formula	space group	system	functional	result
BaBi3Fe3TiO12	P1	-	r²SCAN	E_form -2.0 eV/atom
HfCuGa	P63/mmc	-	r²SCAN	incompressibility 141 GPa
Ca2Ga2O5	Ima2	-	r2SCAN+rVV10	electron effective mass for density of states calculations 0.34 m_e; valence-band DOS effective mass 3.32 m_e; minimum energy separation to the next conduction band for states near the CBM 2.44 eV; minimum directional electron effective mass 0.32 m_e; effective electron mass mn* in the direction of largest mass 0.36 m_e; energy separation between the CBM and the opposite-spin conduction band edge 0.00 eV
AgCuCdSiTe4	I-4	(101) surface, another cut	r2SCAN+rVV10	surface energy 0.5 J m-2